Simulation summary

Compound; Space group; System; Functional; Remark; Principal ³³S hyperfine value (smallest in size) [MHz]; Principal ³³S hyperfine value (middle in size) [MHz]; Principal ³³S hyperfine value (largest in size) [MHz]
wurtzite GaN; P63mc; Li on Ga's site next to S on N's site, charge 0, spin 1/2, about Cs symmetry, nucleus: S with 3 Ga at 2.23 to 2.25 Å and 1 Li at 2.25 Å, part of the defect, 3.19 Å from the atom with the most spin; HSE06; the isotropic part lacks core polarization; 7.55; 7.69; 18.1
monoclinic HfO2; #14; Ti-S pair (Ti_Hf–S_O), charge -1, spin 1/2, on the O site with 3 Hf at a mean 2.08 Å, about C1 symmetry, nucleus: S with 1 Ti at 2.31 Å and 2 Hf at 2.40 to 2.49 Å, part of the defect, 2.31 Å from the atom with the most spin; HSE06; the isotropic part lacks core polarization; -6.16; -7.42; -9.22
4H-SiC; #186; S-S pair (S_C–S_C), 4H polytype, charge +1, spin 1/2, on the hexagonal site of C and the quasi-cubic site of C, about Cs symmetry, nucleus: S with 4 Si at 2.17 to 2.55 Å, part of the defect, 3.36 Å from the atom with the most spin; HSE06; the isotropic part lacks core polarization; 4.42; 4.53; 4.76